Calculated properties

At the r²SCAN+rVV10 level, trigonal potassium dithionate [P321] shows a shear modulus of elasticity of 11 GPa and a Young modulus of 29 GPa. At the Boltzmann equation in r²SCAN level, Na3CrF6 [P21/c] shows an average frequency-normalised phonon broadening at 300 K at the r2SCAN level of 9.5 %. According to DD-r²SCANH with spin-orbit coupling, pyrite-type zinc diselenide [Pa-3] has a DD-r²SCANH Eg(min. direct) − Eg(fundamental) of 0.23 eV. Experimentally, LaAlO3 (R-3c) has a thermal conductivity of 0.32 W/(cm K), or 32 W/(m K) (single crystal, substrate at superconducting YBCO bolometer operating temperature). At the Boltzmann equation in the hybrid HSE06 level, rhombohedral perovskite lanthanum aluminum oxide shows a wave-like tunneling fraction of κL at 300 K from the Boltzmann transport equation with HSE06 of 8.27 %, a κL,max/κL,min at 300 K (HSE06, BTE) of 1.29, a lattice contribution to the thermal conductivity at 300 K, minimized over direction (Boltzmann equation, HSE06 hybrid functional) of 8.05 W/(m·K), a mean relative phonon linewidth at 300 K (BTE, HSE06) of 2.18 % and a κl,avg (HSE06, T = 300 K) of 8.83 W/(m·K). At the PBEsol level, monoclinic Ag2Ga2Te3Se [C2] (temperature: 300) shows a phonon contribution to the thermal conductivity along c at 300 K (Peierls–Boltzmann equation, GGA-PBEsol) of 1.70 W/(m·K). According to r²SCAN, rhombohedral Sc4ZnAl3(01-18) surface [R-3m] has a work function Φ of 3.90 eV. According to r²SCAN, tetragonal AgCuAl2S4 [I-4] has a ρ_calc of 3.72 g/cm^3, an energy relative to competing phases of 15 meV atom⁻¹ and a cohesive energy per atom of 4.15 eV atom⁻¹. According to PBEsol, rhombohedral Y3Pd2 [R-3] has a ρ(300 K) for 8 nm × 8 nm wire of 207.9 μΩ-cm. At the r²SCAN level, rhombohedral Ta2W5 [R-3m] shows a formation energy of -0.10 eV atom⁻¹. According to r²SCAN, NdCu3Ni4O12 [Im-3] (remark: 4f moments left out) has a magnetic moment per atom of 0.20 μ_B/atom. According to r²SCAN+rVV10, from the optical spectrum, rhombohedral Li6MgPd12 [R-3] has a plasma frequency of the Drude term of 2.49 eV. According to r²SCAN+rVV10, the (110) surface of beta-Ti3Au [Pm-3n] has a work function Φ of 4.03 eV. According to r²SCAN, monoclinic Pr2Ni(20-1) surface [C2/m] has a surface energy γ of 0.63 J m⁻². At the r²SCAN, for the best-conducting or the mean polarisation level, monoclinic Ti8C4N3 [C2/m] (remark: above a zero of ε1 at 1.82 eV that is too damped to count) shows an energy of the first plasmon for the polarisation of highest conductivity or averaged over polarisations of 12.30 eV. At the r²SCAN+rVV10 level, trigonal Fe2Zn(10-10) surface [P-3m1] shows a surface energy γ of 2.40 J m⁻². At the r²SCAN level, the (0001) surface of Ti5C4O [R-3m] shows a work function Φ of 4.47 eV. According to r²SCAN+rVV10, the (331) surface of Sc2Ge2O7 [Fd-3m] (remark: may be polar) has a surface energy γ of 1.84 J m⁻². According to HSE06+D3, trigonal HfSeS [P3m1] has a calculated bandgap of 1.27 eV. According to r²SCAN+rVV10, AgCuIn2Te2S2 [C2] has a maximum directional lattice thermal conductivity at 300 K from the Boltzmann transport equation with r2SCAN of 1.98 W/(m·K). According to r²SCAN, tetragonal ZrTiIr [I4mm] has a shear modulus of elasticity of 68 GPa and a Young modulus of 181 GPa. At the r²SCAN level, orthorhombic Ba3Ag4Au4 [Immm] shows an average volume per atom of 27.0 Å³/atom. At the AMSET without the carriers' screening of phonons (r²SCAN's bands fitted to HSE06's, with spin-orbit coupling) level, TlLaTe4 [P4/nbm] shows a fraction of hole scattering due to polar phonons in the pure crystal at 600 K of 96 %, an AMSET peak σS² along the most favorable axis divided by σS² along the least favorable axis at equal p-type doping and 600 K of 132.8, a peak thermoelectric power factor (PF) for holes along the most favorable axis calculated with AMSET at 600 K of 13.0 μW/(cm K²), an AMSET electrical conductivity at 600 K for a hole concentration of 10¹⁹ cm⁻³ of 35 S/cm and a μh (p = 10¹⁹ cm⁻³, 600 K, AMSET) of 22 cm²/Vs. According to r²SCAN+U, cubic Sm2V2O7 [Fd-3m] (remark: 4f moments left out) has a magnetic moment per atom of 0.18 μ_B/atom. According to r²SCAN, the (3-1-21) surface of V6Mo [R-3] has a surface energy γ of 2.92 J m⁻².